First-principles data

With DFT-r2SCAN, we obtain for monoclinic SrBePaN₃ (strontium beryllium protactinium nitride) [P2₁/m, monoclinic] a mean Bader basin volume V_Bader of Sr of 17.8 Å3, a mean Bader basin volume V_Bader of Be of 1.6 Å3, a mean Bader basin volume V_Bader of Pa of 17.4 Å3 and a mean Bader basin volume V_Bader of N of 17.4 Å3.
Calculations on hexagonal V-Mo-Ir compound VMoIr₆ [P6̄m2, hexagonal] with DFT-r2SCAN yield a mean Bader basin volume V_Bader of V of 8.5 Å3, a mean Bader basin volume V_Bader of Mo of 11.3 Å3 and a mean Bader basin volume V_Bader of Ir of 15.5 Å3.
Calculations on tetragonal CoRhGe (cobalt rhodium germanide) [P4/nmm, tetragonal] with DFT-r2SCAN yield a mean Bader basin volume V_Bader of Co of 10.8 Å3, a mean Bader basin volume V_Bader of Rh of 16.2 Å3 and a mean Bader basin volume V_Bader of Ge of 12.9 Å3.
With r2SCAN+rVV10, we obtain for monoclinic Fr₂HgI₂Cl₂ [P2₁/m, monoclinic] a mean Bader basin volume V_Bader of Fr of 43.1 Å3, a mean Bader basin volume V_Bader of Hg of 25.8 Å3, a mean Bader basin volume V_Bader of I of 55.1 Å3 and a mean Bader basin volume V_Bader of Cl of 34.2 Å3.
With DFT-r2SCAN, we obtain for orthorhombic Y-Pd-Sn compound Y₂Pd₃Sn₅ [Cmc2₁, orthorhombic] a mean Bader basin volume V_Bader of Y of 16.6 Å3, a mean Bader basin volume V_Bader of Pd of 22.2 Å3 and a mean Bader basin volume V_Bader of Sn of 23.9 Å3.
With r2SCAN+rVV10, we obtain for KCeThTe6 [Amm2] a mean Bader basin volume V_Bader of K of 22.5 Å3, a mean Bader basin volume V_Bader of Ce of 21.2 Å3, a mean Bader basin volume V_Bader of Th of 23.0 Å3 and a mean Bader basin volume V_Bader of Te of 41.1 Å3.
Calculations on hexagonal Y-Mg-Pt-Al compound Y₃Mg₃Pt₂Al [P6̄2m, hexagonal] with DFT-r2SCAN yield a mean Bader basin volume V_Bader of Y of 16.9 Å3, a mean Bader basin volume V_Bader of Mg of 7.7 Å3, a mean Bader basin volume V_Bader of Pt of 39.8 Å3 and a mean Bader basin volume V_Bader of Al of 44.4 Å3.
With r2SCAN+rVV10, we obtain for monoclinic C₁₂H₁₂N₂O₂S₂ [P2₁/c, monoclinic] a mean Bader basin volume V_Bader of C of 9.9 Å3, a mean Bader basin volume V_Bader of H of 5.9 Å3, a mean Bader basin volume V_Bader of O of 16.7 Å3, a mean Bader basin volume V_Bader of N of 9.4 Å3 and a mean Bader basin volume V_Bader of S of 25.8 Å3.
With DFT-r2SCAN, we obtain for tetragonal ZrNi₄B₄ (zirconium nickel boride) [P4₂/nmc, tetragonal] a mean Bader basin volume V_Bader of Zr of 12.3 Å3, a mean Bader basin volume V_Bader of Ni of 10.1 Å3 and a mean Bader basin volume V_Bader of B of 7.9 Å3.
With DFT-r2SCAN, we obtain for trigonal Ba₆PtTi₅O₁₈ (barium platinum titanium oxide) [P3m1, trigonal] a mean Bader basin volume V_Bader of Ba of 21.4 Å3, a mean Bader basin volume V_Bader of Pt of 12.0 Å3, a mean Bader basin volume V_Bader of Ti of 6.9 Å3 and a mean Bader basin volume V_Bader of O of 12.6 Å3.
Calculations on BaCoRhO6 [P1] with r2SCAN+U yield a mean Bader basin volume V_Bader of Ba of 25.7 Å3, a mean Bader basin volume V_Bader of Co of 6.6 Å3, a mean Bader basin volume V_Bader of Rh of 10.0 Å3 and a mean Bader basin volume V_Bader of O of 14.0 Å3.
With r2SCAN+rVV10, we obtain for monoclinic AlIrCl₆ (aluminum iridium chloride) [C2, monoclinic] a mean Bader basin volume V_Bader of Al of 4.2 Å3, a mean Bader basin volume V_Bader of Ir of 14.7 Å3 and a mean Bader basin volume V_Bader of Cl of 26.2 Å3.